DFT-HSE06 gives aluminium arsenate (I4_1/amd, no. 141) (remark: doubtful) a hole conductivity effective mass (directional harmonic mean) of 1.542 m_e.
mTASK predicts that CaInAlSe4 (I-4) (remark: doubtful) has a hole conductivity effective mass (directional harmonic mean) of 1.666 m_e.
DFT-PBEsol predicts that CsTaOCl4 (C2) (remark: doubtful) has a hole conductivity effective mass (directional harmonic mean) of 2.126 m_e.
optB88-vdW+U gives Ga2CuAgSeSTe2 (P1, no. 1) a hole conductivity effective mass (directional harmonic mean) of 0.174 m_e.
DFT-PBEsol gives AlIn2Sc2N5 (R-3m, no. 166) a hole conductivity effective mass (directional harmonic mean) of 0.636 m_e, a Voigt–Reuss–Hill shear modulus of 118.9 GPa, a VRH-averaged elastic modulus E of 299.2 GPa, an elastic modulus C11 of 386.9 GPa and an elastic modulus C12 of 132.4 GPa.
DFT-r2SCAN gives GaCaH5 (F-43m, no. 216) a hole conductivity effective mass (directional harmonic mean) of 0.476 m_e.
DFT (LDA) predicts that B3N2P (I-4m2, no. 119) (remark: doubtful) has a hole conductivity effective mass (directional harmonic mean) of 0.275 m_e.
r2SCAN-L gives GaAlNa2S4 (I-42m, no. 121) (remark: doubtful) a hole conductivity effective mass (directional harmonic mean) of 0.838 m_e.
HSE06+D3(BJ) predicts that BiSb3S4F4 (Pm, no. 6) (remark: doubtful) has a hole conductivity effective mass (directional harmonic mean) of 1.263 m_e.
DFT (LDA) gives CuAuCs2Se2 (C2/m, no. 12) (remark: doubtful) a hole conductivity effective mass (directional harmonic mean) of 0.346 m_e.
rVV10 predicts that ordered MgS0.2Se0.8 (Immm, no. 71) has a hole conductivity effective mass (directional harmonic mean) of 0.583 m_e.
r2SCAN+rVV10 predicts that Sr2PtO4 (Imma) has a hole conductivity effective mass (directional harmonic mean) of 1.784 m_e.
DFT-r2SCAN gives HgMgSi2P4 (I-4, no. 82) (remark: doubtful) a hole conductivity effective mass (directional harmonic mean) of 0.392 m_e.
SG4 gives TaSr3N3 (Cmcm, no. 63) (remark: doubtful) a hole conductivity effective mass (directional harmonic mean) of 1.277 m_e.
OFR2 gives HfBaN2 (I-42d, no. 122) a hole conductivity effective mass (directional harmonic mean) of 0.821 m_e.
r2SCAN+rVV10 predicts that MnCaSe2O8 (C2/m, no. 12) (remark: doubtful) has a hole conductivity effective mass (directional harmonic mean) of 3.869 m_e.